First-principles data

Calculations on an O atom (bonded to 1 Ga and 2 Zn at 1.81 to 1.88 Å) in amorphous Ga-Zn mixed oxide with a molar Ga-to-Zn ratio of 1:2 (defect-free, quenched sample 1) with LAK on r2SCAN geometries (remark: such values missed their lab check; a learned potential made the glass) yield a C_Q(¹⁷O) of 4.09 MHz.
Calculations on Si2H6* → 2 SiH3* on N(CH3)2-precovered Mo(110) (4.5 N(CH3)2/nm²) (1.12 nm² cell) with RPBE//rev-vdW-DF2 (remark: only an estimate, as no saddle converged) yield an apparent activation energy relative to the gas-phase reactant of 2.12 eV.
With r2SCAN+rVV10, we obtain for the reaction O-[C4H12NSi]* + AlMe3 → O-AlMe2* + [C4H12NSi]Me (AlMe3 = trimethylaluminium) at a full inhibitor layer of bis(dimethylamino)dimethylsilane (bound by SiMe2(NMe2)2 + H* → SiC4H12N* + C2H7N; 1.8 per nm²) on non-crystalline Al2O3 with 7.2 surface OH groups per square nanometer (1.11 nm² cell) (remark: not checked against measurements; from a constrained structure, not a true saddle; one patch of a glass that a learned potential made; the slab has a lower form) a ΔE_TS (vs. separated reactants) of 0.23 eV and an activation barrier from the adsorbed state of 1.93 eV.
With r2SCAN+rVV10//rev-vdW-DF2, we obtain for the conversion of adsorbed NiCl2 and adsorbed SiI3 into adsorbed NiCl and adsorbed SiClI3 on Ni/Si-terminated NiSi(111) (remark: this method puts whole depositions too far uphill) a reaction energy E_rxn, non-interacting separate adsorbates of 1.12 eV.